formula	space group	system	method	remark	formation energy [eV/atom]
LiGe₂P₃	No. 9	-	PBEsol+D3(BJ)	doubtful: it includes the strain energy of another functional's geometry	-0.13
Ga₂Sc₃In₂N₇	No. 107	-	MACE-MPA-0 (machine-learned potential)	-	-0.71
TiP₂O₆F₂	No. 147	-	r²SCAN+D3(BJ)	-	-2.85
Be₃Mg₂Se₄Te	No. 44	-	DFT (PBEsol)	-	-0.80
RuHf₆TeSe	No. 174	-	revTPSS	doubtful: it includes the strain energy of another functional's geometry	-0.59
TiSiC₂	No. 160	-	DFT (PBEsol)	-	-0.09
SnPb₂CdTe₃S	No. 6	-	DFT-LDA	doubtful: it includes the strain energy of another functional's geometry	-0.32
Zn₂Ca₃As₄	No. 12	-	SOGGA	-	-0.81
VMgCl₆	No. 148	-	r2SCAN meta-GGA	-	-1.58
SnInAu₆	No. 187	-	PET-OMAD-S (machine-learned potential)	-	-0.09
ordered Sr₀.₅Ca₀.₅CuAs	No. 164	-	rSCAN	doubtful: it includes the strain energy of another functional's geometry	-0.93
KNaCdSnS4	I-4	I-4 order with 33% unlike pairs	PET-OMat-S (machine-learned potential)	-	-0.73
CoLaAs	No. 109	-	r²SCAN+rVV10	doubtful: a missing or small moment may come from starting with too little spin, or none	-0.88
PtTi	No. 166	-	r2SCAN meta-GGA	-	-0.61
CoGeO₂	No. 8	-	rev-vdW-DF2	not the ground state	-1.09
PdTiSi	No. 62	-	HSE06 hybrid DFT	-	-0.97
NaBiCl6	R-3m	-	r2SCAN meta-GGA	-	-0.89
C₃ClN	No. 11	-	r²SCAN+D3(BJ)	-	0.60
BaMg2Au2	I4/mmm	-	WC	doubtful: it includes the strain energy of another functional's geometry	-0.63
Al₅Pt₂Ni₂Si₃	No. 42	-	DFT (PBEsol)	-	-0.66
CdGeCl₆	No. 148	-	SevenNet-0+D3(BJ) (machine-learned potential)	-	-0.99
AlWSe₄	No. 65	-	DFT (PBEsol)	-	-0.30
Sc2SiS	R-3m	-	optB88-vdW	doubtful: it includes the strain energy of another functional's geometry	-1.49
InCuGe₂O₆	No. 146	-	r2SCAN meta-GGA	-	-1.60